The reaction O-Hf(OMe)3* + H2O + H2O → O-Hf(OH)(OMe)2* + MeOH + H2O (co-reactant's ligand exchange; following O-H* + Hf(OMe)4 → O-Hf(OMe)3* + MeOH; the grafted Hf is bonded to one O and one OH of the surface) on SiO2(101) surface (α-cristobalite) bearing 4.9 OH/nm² as single silanols (surface supercell of 1.63 nm²) was studied in rev-vdW-DF2//r2SCAN+rVV10 (remark: r2SCAN+rVV10 missed its lab check on barriers; a lower path may exist), where its Ea (relative to the adsorbed state) equals 0.50 eV, its ΔE‡ measured from the infinitely separated reactants equals -1.19 eV, its reverse activation energy from the adsorbed products equals 0.18 eV and its effective energy barrier including the desorption step (largest climb from any state to any later state) equals 1.72 eV. Within r2SCAN+rVV10, the etch step (*Si)GeH(OH)2 + HF(g) → *SiH + GeHF(OH)2(g) (HF breaking the last Ge-Si back bond) on Si(111):H with one H per top Si (cell area 1.15 nm²) (remark: this method missed its lab check on barriers) is found to have an activation energy Ea, referenced to the adsorbed state of 1.89 eV, a relative energy of the transition state, with the separated reactants as zero of 1.31 eV and a reverse activation energy from the adsorbed products of 1.84 eV.